Simulation summary

compound; symmetry; system; theory; formation energy [eV per atom]; experiment
orthorhombic CuBiS2; Cmc2_1, orthorhombic; -; r²SCAN; -0.34; CuBiS2 (Pnma): formation enthalpy = -138.2 kJ/mol (298 K, EMF)
orthorhombic Ta3O7F; Cmm2, orthorhombic; -; GGA-PBEsol; -2.95; -
triclinic Re3AgSe5; P-1, triclinic; -; r2SCAN+rVV10; -0.33; -
monoclinic Pt2Ir3Ni4Ta3; C2/m, monoclinic; -; r²SCAN; -0.55; -
monoclinic lithium aluminum sulfate (LiAl(SO4)2); C2, monoclinic; -; r²SCAN; -1.97; -
tetragonal FeCuKS2; I-4m2, tetragonal; -; r²SCAN; -0.78; -
rhombohedral BiNi3NaS2; R-3m, rhombohedral; -; r2SCAN+rVV10; -0.40; -
monoclinic iron dioxide (FeO2); P2_1/c, monoclinic; -; r2SCAN+U; -1.21; -
trigonal Sn2ZnAg2Sc4; P-3m1, trigonal; NSP calculation; r²SCAN; -0.37; -
CoMo2S4; C2/m; -; r²SCAN; -0.74; -
hexagonal Fe2MnAs3; P6_3/mcm, hexagonal; -; r²SCAN; -0.16; -
monoclinic BiSi2B3O10; C2, monoclinic; -; r²SCAN; -2.47; -